Task: estimate the r2SCAN+U result for Cs1 O12 P3 U2 (space group P21/c, no. 14).
Answer: average volume of cesium atoms by Bader partitioning 37.2 Å3, average volume of uranium atoms by Bader partitioning 17.5 Å3, average volume of phosphorus atoms by Bader partitioning 2.8 Å3 and average volume of oxygen atoms by Bader partitioning 17.4 Å3

Q: What does DFT-r2SCAN give for Ru4 Si3 Ti1 (space group Pmmm, no. 47)?
A: The average volume of titanium atoms by Bader partitioning is 8.4 Å3, the average volume of ruthenium atoms by Bader partitioning is 15.8 Å3 and the average volume of silicon atoms by Bader partitioning is 10.3 Å3.

Task: estimate the r2SCAN+rVV10 result for Na1 Pa2 Rb1 S5 (space group I4/mcm, no. 140).
Answer: average volume of rubidium atoms by Bader partitioning 28.0 Å3, average volume of sodium atoms by Bader partitioning 9.5 Å3, average volume of protactinium atoms by Bader partitioning 19.0 Å3 and average volume of sulfur atoms by Bader partitioning 28.8 Å3

Q: What does DFT-r2SCAN give for Sc4CoRh2 (space group R-3m)?
A: The average volume of scandium atoms by Bader partitioning is 11.8 Å3, the average volume of cobalt atoms by Bader partitioning is 18.6 Å3 and the average volume of rhodium atoms by Bader partitioning is 31.1 Å3.

Task: estimate the DFT-r2SCAN result for Al1 C1 Fe1 Y2 (space group P4/mmm, no. 123).
Answer: average volume of yttrium atoms by Bader partitioning 15.9 Å3, average volume of iron atoms by Bader partitioning 17.2 Å3, average volume of aluminum atoms by Bader partitioning 30.4 Å3 and average volume of carbon atoms by Bader partitioning 14.6 Å3

Task: estimate the DFT-r2SCAN result for Zr2Pd9In (space group I4mm).
Answer: average volume of zirconium atoms by Bader partitioning 12.4 Å3, average volume of palladium atoms by Bader partitioning 16.9 Å3 and average volume of indium atoms by Bader partitioning 15.1 Å3

Q: What does DFT-r2SCAN give for O13 P3 Rh1 Si2 (space group P321, no. 150)?
A: The average volume of rhodium atoms by Bader partitioning is 11.7 Å3, the average volume of silicon atoms by Bader partitioning is 2.7 Å3, the average volume of phosphorus atoms by Bader partitioning is 2.8 Å3 and the average volume of oxygen atoms by Bader partitioning is 16.3 Å3.

Task: estimate the DFT-r2SCAN result for HfZrCo2Ir2Zn2 (space group P-4m2).
Answer: average volume of hafnium atoms by Bader partitioning 12.1 Å3, average volume of zirconium atoms by Bader partitioning 12.2 Å3, average volume of cobalt atoms by Bader partitioning 13.6 Å3, average volume of iridium atoms by Bader partitioning 21.7 Å3 and average volume of zinc atoms by Bader partitioning 11.9 Å3